Simulation summary

We ran r2SCAN+rVV10 on amorphous Ge30Sb21S49 (remark: a learned potential made the glass; this method failed its lab check; its conductivities tend to be low) and found that its Allen-Feldman thermal conductivity at 300 K is 0.193 W/(m K) and its thermal diffusivity at 300 K is 0.134 mm²/s.
We ran r2SCAN+rVV10 on amorphous Hf0.82Y0.1La0.08O1.91 (remark: a learned potential made the glass; this method failed its lab check; its conductivities tend to be low) and found that its Allen-Feldman thermal conductivity at 300 K is 0.834 W/(m K) and its thermal diffusivity at 300 K is 0.334 mm²/s.
When amorphous La0.35Sc0.26Ti0.23Zr0.16O1.695 is calculated with r2SCAN+rVV10 (remark: a learned potential made the glass; this method failed its lab check; its conductivities tend to be low), the Allen-Feldman thermal conductivity at 300 K is 0.865 W/(m K) and the thermal diffusivity at 300 K is 0.366 mm²/s.
When amorphous SiAlOxNy (Si:Al = 60:40, O:N = 69:31) is calculated with r2SCAN+rVV10 (remark: a learned potential made the glass; this method failed its lab check; its conductivities tend to be low), the Allen-Feldman thermal conductivity at 300 K is 1.21 W/(m K) and the thermal diffusivity at 300 K is 0.573 mm²/s.
We ran r2SCAN+rVV10 on amorphous Ti0.6Ta0.21Nb0.19O2.2 (remark: a learned potential made the glass; this method failed its lab check; its conductivities tend to be low) and found that its Allen-Feldman thermal conductivity at 300 K is 0.968 W/(m K) and its thermal diffusivity at 300 K is 0.390 mm²/s.
We ran r2SCAN+rVV10 on amorphous Al0.73Ge0.27O1.635 (remark: a learned potential made the glass; this method failed its lab check; its conductivities tend to be low) and found that its Allen-Feldman thermal conductivity at 300 K is 1.18 W/(m K) and its thermal diffusivity at 300 K is 0.483 mm²/s.
We ran r2SCAN+rVV10 on amorphous Si80La15Zr5 oxynitride with 35% N (remark: a learned potential made the glass; this method failed its lab check; its conductivities tend to be low) and found that its Allen-Feldman thermal conductivity at 300 K is 0.830 W/(m K) and its thermal diffusivity at 300 K is 0.427 mm²/s.
When TaTiBaOx glass (Ta:Ti:Ba = 71:23:6) is calculated with r2SCAN+rVV10 (remark: a learned potential made the glass; this method failed its lab check; its conductivities tend to be low), the Allen-Feldman thermal conductivity at 300 K is 0.672 W/(m K) and the thermal diffusivity at 300 K is 0.304 mm²/s.